DFT results

* GaSc2YN4 [Cmmm]: DFT-LDA average electron effective mass 0.21 m0